We ran r2SCAN+rVV10 on Ti substituting for Mg in chalcopyrite magnesium silicon phosphide (1 of 8 replaced) and found that its calculated highest occupied to lowest unoccupied eigenvalue gap is 0.240 eV. When iron(II) fluoride (FeF2) [Pbcn] is calculated with PBEsol (remark: not the ground state), the ΔH_f is -1.83 eV per atom. Measurements on FeF2 (P42/mnm) find a formation enthalpy of -2.457 eV/atom (298 K). We ran LDA on a 2D sheet of NbRhSe2Te2 [Pm] (2L) (remark: doubtful) and found that its work function Φ is 5.22 eV. We ran AM05 on a (110)-oriented surface of InMg2Y3 [P4/mmm] (8.0 Å thick film) and found that its work function Φ is 3.03 eV. When a neutral H interstitial in Sc5Ir3 [P-1] (32-atom cell, Sc-rich) is calculated with r2SCAN+SOC (remark: doubtful: it includes the strain energy of another functional's geometry), the defect formation energy is -0.44 eV. When a (10-10)-oriented surface of NTi3Zn [P63/mmc] (9.8 Å thick film) is calculated with r2SCAN, the nearest-neighbor distance averaged over all atoms is 2.195 Å, the slab thickness between the outermost nuclei is 8.181 Å and the minimum interatomic distance is 2.031 Å. When Cu3InPd4Sn [Cm] is calculated with LDA (remark: doubtful: it includes the strain energy of another functional's geometry), the ΔH_f is -0.32 eV per atom. When spinel Mg2O4V is calculated with SevenNet-l3i5 (machine-learned potential), the Hill shear modulus is 54.21 GPa, the Young's modulus E in the Hill approximation is 145.4 GPa, the single-crystal elastic constant C11 is 196.4 GPa, the single-crystal elastic constant C12 is 129.8 GPa, the single-crystal elastic constant C44 is 75.17 GPa and the Poisson's ratio (Hill) is 0.341.